First-principles data

a single In adatom on bare InAs(110) by transition-state theory on r2SCAN+rVV10 (remark: this method missed its lab check on barriers) -> single-path hopping rate in the second most favorable direction at 25 °C 1500 s⁻¹, single-path hopping rate in the second most favorable direction at 100 °C 95000 s⁻¹, single-path hopping rate in the second most favorable direction at 250 °C 1.1e+07 s⁻¹, single-path hopping rate in the second most favorable direction at 400 °C 1.5e+08 s⁻¹
single Ni adatom on uncoated AlN(10-10) by transition-state theory on HSE06//r2SCAN+rVV10 with r2SCAN+rVV10's prefactor (remark: the same calculation in r2SCAN+rVV10 missed its lab check on barriers; assumes that the spin changes freely along the path; functionals disagree on its spin) -> single-path hopping rate in the second most favorable direction at 25 °C 3.2e-10 s⁻¹, single-path hopping rate in the second most favorable direction at 100 °C 1e-05 s⁻¹, single-path hopping rate in the second most favorable direction at 250 °C 1.5 s⁻¹, single-path hopping rate in the second most favorable direction at 400 °C 1100 s⁻¹
single Ge adatom on bare Ge(100), with buckled dimers (p(2×2)) by transition-state theory on rev-vdW-DF2 (remark: the same calculation in r2SCAN+rVV10 missed its lab check on barriers; the prefactor is assumed, and may be tenfold off) -> single-path hopping rate in the second most favorable direction at 25 °C 0.12 s⁻¹, single-path hopping rate in the second most favorable direction at 100 °C 87 s⁻¹, single-path hopping rate in the second most favorable direction at 250 °C 170000 s⁻¹, single-path hopping rate in the second most favorable direction at 400 °C 1.2e+07 s⁻¹
single Zn adatom on uncoated GaN(10-10) by transition-state theory on HSE06//r2SCAN+rVV10 with r2SCAN+rVV10's prefactor (remark: the same calculation in r2SCAN+rVV10 missed its lab check on barriers) -> single-path hopping rate in the second most favorable direction at 25 °C 1.2 s⁻¹, single-path hopping rate in the second most favorable direction at 100 °C 600 s⁻¹, single-path hopping rate in the second most favorable direction at 250 °C 730000 s⁻¹, single-path hopping rate in the second most favorable direction at 400 °C 3.7e+07 s⁻¹
single Co adatom on bare α-quartz SiO2(0001), closed by siloxane bridges by transition-state theory on r2SCAN+rVV10 (remark: this method missed its lab check on barriers; a lower route may have been missed; the saddle is unconfirmed) -> single-path hopping rate in the second most favorable direction at 25 °C 9.3e+09 s⁻¹, single-path hopping rate in the second most favorable direction at 100 °C 3.1e+10 s⁻¹, single-path hopping rate in the second most favorable direction at 250 °C 1.2e+11 s⁻¹
one adsorbed F atom on an Mo(110) substrate by transition-state theory on RPBE with r2SCAN+rVV10's prefactor (remark: the same calculation in r2SCAN+rVV10 missed its lab check on barriers) -> single-path hopping rate in the second most favorable direction at 25 °C 1.1e+08 s⁻¹, single-path hopping rate in the second most favorable direction at 100 °C 9.5e+08 s⁻¹, single-path hopping rate in the second most favorable direction at 250 °C 1.1e+10 s⁻¹, single-path hopping rate in the second most favorable direction at 400 °C 4.3e+10 s⁻¹
adsorbed Ga monomer on the p(2×2) buckled-dimer phase of clean Si(100) by transition-state theory on HSE06//r2SCAN+rVV10 with r2SCAN+rVV10's prefactor (remark: the same calculation in r2SCAN+rVV10 missed its lab check on barriers; may depend on the cell and k-mesh) -> single-path hopping rate in the second most favorable direction at 25 °C 32000 s⁻¹, single-path hopping rate in the second most favorable direction at 100 °C 1.5e+06 s⁻¹, single-path hopping rate in the second most favorable direction at 250 °C 1.2e+08 s⁻¹, single-path hopping rate in the second most favorable direction at 400 °C 1.4e+09 s⁻¹
lone copper adatom on bare cubic-phase TaN(100) with a distorted structure by transition-state theory on r2SCAN+rVV10 with rev-vdW-DF2's prefactor (remark: this method missed its lab check on barriers; the slab's magnetism may be an artefact; a soft, vacancy-free slab, unlike the real crystal) -> single-path hopping rate in the second most favorable direction at 25 °C 2.1e+07 s⁻¹, single-path hopping rate in the second most favorable direction at 100 °C 2.1e+08 s⁻¹, single-path hopping rate in the second most favorable direction at 250 °C 2.9e+09 s⁻¹, single-path hopping rate in the second most favorable direction at 400 °C 1.2e+10 s⁻¹
Ir/Cu(110) (single adatom, 1.5% biaxial compression) by transition-state theory on RPBE with r2SCAN+rVV10's prefactor (remark: not checked against measurements; the adatom is metastable, as it's lower once it enters or rearranges the surface) -> single-path hopping rate in the second most favorable direction at 25 °C 1.2e-25 s⁻¹, single-path hopping rate in the second most favorable direction at 100 °C 4.3e-18 s⁻¹, single-path hopping rate in the second most favorable direction at 250 °C 1.7e-09 s⁻¹, single-path hopping rate in the second most favorable direction at 400 °C 9.8e-05 s⁻¹
a single Cu adatom on W(110), with half a layer of O in threefold hollows (2×1) by transition-state theory on RPBE with r2SCAN+rVV10's prefactor (remark: the same calculation in r2SCAN+rVV10 missed its lab check on barriers) -> single-path hopping rate in the second most favorable direction at 25 °C 2.4e-16 s⁻¹, single-path hopping rate in the second most favorable direction at 100 °C 9.4e-11 s⁻¹, single-path hopping rate in the second most favorable direction at 250 °C 0.00022 s⁻¹, single-path hopping rate in the second most favorable direction at 400 °C 0.76 s⁻¹
isolated Pt atom on pristine Pnma-NiSi(010) (b < a, c) by transition-state theory on r2SCAN+rVV10 (remark: this method missed its lab check on barriers; probably depends on the cell's size; the thin slab distorts; the surface is metastable, as it has a lower form) -> single-path hopping rate in the second most favorable direction at 25 °C 2.5e-29 s⁻¹, single-path hopping rate in the second most favorable direction at 100 °C 4.8e-21 s⁻¹, single-path hopping rate in the second most favorable direction at 250 °C 1.3e-11 s⁻¹, single-path hopping rate in the second most favorable direction at 400 °C 2.3e-06 s⁻¹
a single Au adatom on bare tetragonal W2N(001), of the β-Mo2N type by transition-state theory on RPBE with rev-vdW-DF2's prefactor (remark: the same calculation in r2SCAN+rVV10 missed its lab check on barriers; the surface is metastable, as it has a lower form) -> single-path hopping rate in the second most favorable direction at 25 °C 52 s⁻¹, single-path hopping rate in the second most favorable direction at 100 °C 7400 s⁻¹, single-path hopping rate in the second most favorable direction at 250 °C 2.1e+06 s⁻¹, single-path hopping rate in the second most favorable direction at 400 °C 4.9e+07 s⁻¹
a single Cu adatom on Co(10-10) by transition-state theory on RPBE (remark: the same calculation in r2SCAN+rVV10 missed its lab check on barriers) -> single-path hopping rate in the second most favorable direction at 25 °C 6.0 s⁻¹, single-path hopping rate in the second most favorable direction at 100 °C 1200 s⁻¹, single-path hopping rate in the second most favorable direction at 250 °C 520000 s⁻¹, single-path hopping rate in the second most favorable direction at 400 °C 1.5e+07 s⁻¹
Al adatom on Al(110) by transition-state theory on r2SCAN+rVV10 (remark: this method missed its lab check on barriers) -> single-path hopping rate in the second most favorable direction at 25 °C 8.5e-05 s⁻¹, single-path hopping rate in the second most favorable direction at 100 °C 0.19 s⁻¹, single-path hopping rate in the second most favorable direction at 250 °C 1300 s⁻¹, single-path hopping rate in the second most favorable direction at 400 °C 170000 s⁻¹
single Ir adatom on Ir(110)-(1×2), with missing rows by transition-state theory on RPBE with r2SCAN+rVV10's prefactor (remark: the same calculation in r2SCAN+rVV10 missed its lab check on barriers) -> single-path hopping rate in the second most favorable direction at 25 °C 1.2e-09 s⁻¹, single-path hopping rate in the second most favorable direction at 100 °C 2e-05 s⁻¹, single-path hopping rate in the second most favorable direction at 250 °C 1.4 s⁻¹, single-path hopping rate in the second most favorable direction at 400 °C 650 s⁻¹
single Al adatom on uncoated NiAl(110) by transition-state theory on RPBE with r2SCAN+rVV10's prefactor (remark: the same calculation in r2SCAN+rVV10 missed its lab check on barriers) -> single-path hopping rate in the second most favorable direction at 25 °C 8200 s⁻¹, single-path hopping rate in the second most favorable direction at 100 °C 460000 s⁻¹, single-path hopping rate in the second most favorable direction at 250 °C 4.5e+07 s⁻¹, single-path hopping rate in the second most favorable direction at 400 °C 5.7e+08 s⁻¹